formula  symmetry  case  method  remark  result
MnFe2Ni2 (0001)  R-3m, No. 166  12.0 Å thick  DFT-r2SCAN  -  density of states within about 0.2 eV of the Fermi level 0.785 states/eV per atom; spin polarisation near the Fermi level -64.15 %; largest spin moment on one atom 3.760 μB
RbO8  P4/mmm, No. 123  H_i^{0} center, in the oxygen-rich limit, using a cell of 36 atoms  r²SCAN+D4  doubtful: a missing or small moment may come from starting with too little spin, or none  defect formation energy 2.69 eV